First-principles data

According to HSE06, a (110) slab of NiAu2Zn (about 8 Å thick, with Cu for the outermost Au) has a density of states within about 0.2 eV of the Fermi level of 0.361 states/eV per atom.

According to LDA, a (110) film of Pd2AgGa (about 8 Å thick, with Cd for the outermost Ag) has a density of states within about 0.2 eV of the Fermi level of 0.380 states/eV per atom.

At the MS-B86bl level, the (110) surface of Pt4Cu (I4/m) (12.9 Å film) shows a density of states within about 0.2 eV of the Fermi level of 1.324 states/eV per atom.

According to r2SCAN, the (10-10) face of Ca3NiAl3Si2 (#189) (17.7 Å film) has a density of states within about 0.2 eV of the Fermi level of 0.534 states/eV per atom.

At the HSE06 level, the (110) face of Y4ScAu5 (#123) (7.4 Å film) shows a density of states within about 0.2 eV of the Fermi level of 0.702 states/eV per atom.

According to WC, Pt7Ag2 (#162) has a density of states within about 0.2 eV of the Fermi level of 1.187 states/eV per atom.

According to HSE06, the (111) face of Mg2Rh6C (#225) (13.6 Å film) has a density of states within about 0.2 eV of the Fermi level of 0.577 states/eV per atom.

According to BEEF-vdW, the (101) surface of Ti6CSb2 (Fm-3m) (14.3 Å film) has a density of states within about 0.2 eV of the Fermi level of 1.090 states/eV per atom.

According to PBEsol, Zr2IrZn (#11) has a density of states within about 0.2 eV of the Fermi level of 0.510 states/eV per atom.

According to HSE06, the (110) face of Sc4CoCu3 (#123) (11.2 Å film) has a density of states within about 0.2 eV of the Fermi level of 0.530 states/eV per atom, a spin polarisation near the Fermi level of 4.11 % and a largest spin moment on one atom of 1.604 μB.

At the HISS level, a (101) slab of MoCr8 (about 8 Å thick ({310} on the underlying cubic axes), with V for the outermost Cr) shows a density of states within about 0.2 eV of the Fermi level of 0.499 states/eV per atom.

According to optPBE-vdW, Hf3N (#182) has a density of states within about 0.2 eV of the Fermi level of 0.421 states/eV per atom.

According to HSE06, a (100) slab of HfNbAg (about 8 Å thick, with Au for the outermost Ag) has a density of states within about 0.2 eV of the Fermi level of 0.590 states/eV per atom.

According to r2SCAN+rVV10, the (100) face of Co5NiAl6 (#10) (12.0 Å film) has a density of states within about 0.2 eV of the Fermi level of 0.473 states/eV per atom.

At the PBEsol level, Cr5Rh (#123) (remark: doubtful) shows a density of states within about 0.2 eV of the Fermi level of 0.962 states/eV per atom, a spin polarisation near the Fermi level of 12.99 % and a largest spin moment on one atom of 1.038 μB.

At the r2SCAN level, HfNiAl (#189) shows a density of states within about 0.2 eV of the Fermi level of 0.364 states/eV per atom.

At the BEEF-vdW level, the (001) surface of CaGa2Al (Pnma) (16.7 Å film) shows a density of states within about 0.2 eV of the Fermi level of 0.288 states/eV per atom.

At the r2SCAN+rVV10 level, the (001) surface of Ni3Si4 (C2/m) (9.0 Å film) shows a density of states within about 0.2 eV of the Fermi level of 0.249 states/eV per atom.

According to HSE06, the (110) face of Co3Al (#225) (4.0 Å film) (remark: doubtful: the cells may be in different spin or electronic states, so their differences needn't come from the stated change) has a density of states within about 0.2 eV of the Fermi level of 0.344 states/eV per atom, a spin polarisation near the Fermi level of 1.33 % and a largest spin moment on one atom of 2.166 μB.

According to LDA, the (111) face of Cu3Si (#221) (10.4 Å film) has a density of states within about 0.2 eV of the Fermi level of 0.371 states/eV per atom.

According to HSE06, the (110) face of Pd8Si2S (#12) (3.8 Å film) has a density of states within about 0.2 eV of the Fermi level of 0.376 states/eV per atom.

According to r2SCAN, the (10-10) face of ScAgSn (#186) (3.9 Å film) has a density of states within about 0.2 eV of the Fermi level of 1.012 states/eV per atom.

According to vdW-DF-C09, the (101) face of MnAu4Ag (#123) (6.3 Å film) (remark: not the ground state) has a density of states within about 0.2 eV of the Fermi level of 0.377 states/eV per atom, a spin polarisation near the Fermi level of -23.22 % and a largest spin moment on one atom of 4.134 μB.

At the HSEsol level, Ti2NiAl (I4/mmm) shows a density of states within about 0.2 eV of the Fermi level of 0.657 states/eV per atom.

At the r2SCAN+D3(BJ) level, a sheet of Cu2STe (P4mm) (1 layer) (remark: doubtful) shows a density of states within about 0.2 eV of the Fermi level of 0.492 states/eV per atom.

At the PBEsol level, the (10-10) face of CeNiZn (#189) (11.9 Å film) shows a density of states within about 0.2 eV of the Fermi level of 2.031 states/eV per atom, a spin polarisation near the Fermi level of 36.68 % and a largest spin moment on one atom of 0.729 μB.

At the HSE06 level, the (100) face of WMo10 (#12) (9.5 Å film) shows a density of states within about 0.2 eV of the Fermi level of 0.596 states/eV per atom.

According to HLE17, Zr2Ti2BiSb (#107) has a density of states within about 0.2 eV of the Fermi level of 0.794 states/eV per atom.

At the r2SCAN+D3(BJ)-ATM level, the (010) face of Ti3Mo5 (#12) (4.5 Å film) shows a density of states within about 0.2 eV of the Fermi level of 1.508 states/eV per atom.

According to HSE06, the (10-10) face of Hf6GaP2 (#189) (12.3 Å film) has a density of states within about 0.2 eV of the Fermi level of 0.526 states/eV per atom.

At the PBEsol level, a (010) slab of NiCu2Al2 (about 7 Å thick ({001} on the underlying tetragonal axes), with Sn for the outermost Al) (remark: doubtful) shows a density of states within about 0.2 eV of the Fermi level of 0.455 states/eV per atom.

According to PBEsol, the (100) face of Ca2AgCu2 (#15) (14.2 Å film) has a density of states within about 0.2 eV of the Fermi level of 0.481 states/eV per atom.